First-principles data

Formula, Symmetry, Functional, Remark, Result
TlRb₂SbO₄, Imm2, DFT (PBEsol), -, lowest zone-centre optic mode frequency (negative when imaginary) -64.94 1/cm; direction-averaged optical dielectric constant 3.677; zero-frequency electronic refractive index (directional average) 1.917
TlLaO₃, P6₃/mmc, r2SCAN+D3(BJ), without LO-TO splitting, highest optical phonon frequency at Γ 594 1/cm